We ran LDA on r2SCAN+rVV10 geometries on a freestanding (-111)-oriented monoclinic HfO2 (P21/c) thin film with a thickness of 6 cation layers (bare, doped with 1 La for Hf and 1 F for O per 44 Å² cell, dopants in the second cation layer) (remark: not checked against measurements) and found that its solution energy (taking up hexagonal La2O3 and HF and giving off monoclinic HfO2 and H2O) is -0.029 eV per La and its change on doping in the vacuum-level step (face near the dopants minus far face) is 0.44 eV. We ran rev-vdW-DF2 on an adlayer of atomic F on Cu(111) (0.9 nm² cell) and found that its mean formation energy per adsorbate (15.5 per nm², against F2(g)) is -2.29 eV and its mean formation energy per adsorbate (17.7 per nm², against F2(g)) is -2.08 eV. When an O atom (bonded to 4 In; 3.52 Å from the defect) at interstitial H (charge +1; as a hydroxyl; nearest metals Zn at 2.6 Å, In at 2.7 Å, In at 2.8 Å, Ga at 3.2 Å and Ga at 3.2 Å) in amorphous InGaZnO4 of low density (5.53 g/cm³) is calculated with r²SCAN (remark: not checked against measurements; a learned potential made the glass; includes a lasting rearrangement of the glass; without the cell's charged background, about 0.2 eV higher per unit of positive charge; with the core hole its sign may differ), the initial-state O 1s binding-energy shift (relative to its element's mean in the defect-free film) is -0.20 eV and the initial-state O 1s binding-energy shift (relative to the same atom without the defect) is 0.26 eV. When *MoOI2 → *MoOI + *I over Mo(110) is calculated with harmonic transition-state theory on RPBE//rev-vdW-DF2, the log10 of the forward rate constant in s⁻¹ (200 °C) is 12.3, the log10 of the forward rate constant in s⁻¹ (300 °C) is 12.3, the log10 of the forward rate constant in s⁻¹ (400 °C) is 12.3 and the log10 of the backward rate constant in s⁻¹ (300 °C, per site at unit coverages) is 7.6. When SiH3(NiPr2)(ads) on freestanding ML-WSe2 (coverage 0.66 per nm², intact) is calculated with r2SCAN+rVV10, the net Bader charge on the adsorbate is -0.02 e and the vacuum level shift on adsorption is 0.23 eV. When the reaction OH* + Si(OH)(OtBu)3 → C12H27O4Si* + H2O (Si(OH)(OtBu)3 = tris(tert-butoxy)(hydroxy)silane) on methylated a-SiO2 representing SiOCH, with surface densities of 2.8 nm⁻² for Si-CH3 and 1.4 nm⁻² for OH (1.45 nm² cell) is calculated with HSE06-D3(BJ)//r2SCAN+rVV10 (remark: r2SCAN+rVV10 missed its lab check on barriers; one patch of a glass that a learned potential made; the slab may have a lower form), the activation barrier (from the adsorbed state) is 1.57 eV and the transition-state energy (relative to the separated reactants) is 0.38 eV. When the reaction C4H9S* + H2O → BuSH + OH* at a full inhibitor layer of butanethiol (bound by BuSH + OH* → C4H9S* + H2O; 4.1 per nm²) on amorphous WO3, OH coverage 4.1 nm⁻² (native WOx model) (1.46 nm² cell, gas at 10 Pa) is calculated with transition-state theory on r2SCAN+rVV10 (remark: this method missed its lab check on layers' densities and losses; an approximate top, which may be no true saddle; one patch of a glass that a learned potential made; the loss may only thin the layer; with estimated vibrations), the log10 of the net rate per site in s⁻¹, ignoring competing reactions (150 °C) is -9.5, the log10 of the net rate per site in s⁻¹, ignoring competing reactions (250 °C) is -7.1, the log10 of the net rate per site in s⁻¹, ignoring competing reactions (350 °C) is -5.4 and the log10 of the net rate per site in s⁻¹, ignoring competing reactions (450 °C) is -4.2. We ran HISS on H_i in a-In-Zn-O (In:Zn = 1:3) (Fermi level at the conduction band minimum, against ½H2) (remark: a learned potential made the glass; the activation energy is too high, to judge by measurements) and found that its standard deviation over samples of the lowest formation energy plus long-range migration barrier (charge +1) is 0.14 eV. When solid In(hfac)(Me)2 (molecular crystal, space group I41/a, 8 formula units per primitive cell, an ordered model of a disordered crystal) is calculated with rev-vdW-DF2 (remark: the volume may be wrong, to judge by measurements), the density is 2.180 g/cm³, the lattice constant a is 20.630 Å, the lattice constant c is 10.078 Å and the lowest optical phonon wavenumber at Γ is 13 cm-1. When the second transition structure along the aqueous reaction pathway for Cl⁻-mediated Hf–O scission in HfO2 modeled as a Hf(OH)3-OHf(OH)3 cluster (3 further explicit waters, etchant at 1 mol/L, a path on which the metal first binds the new group; at this point: Hf-O breaks) is calculated with ωB97M-V/SMD//B3LYP-D4, the Hf-O Wiberg bond order (bond to the leaving group) is 0.06, the intrinsic atomic orbital charge on the central Hf is 1.68 e and the intrinsic atomic orbital charge on the leaving O is -0.88 e. When gaseous Ir(EtCp) is calculated with PW6B95-D3(BJ)//ωB97X-D3(BJ) (remark: strong spin-orbit coupling is left out), the energy of the singlet relative to the triplet is 19.2 kJ/mol. When F⁺ fragment ion production via e⁻ + GaFBr → GaBr + F⁺ + 2e⁻ in the gas phase is calculated with ωB97M-V//ωB97X-D3(BJ) (remark: not checked against measurements), the thermochemical threshold energy at 0 K is 20.51 eV.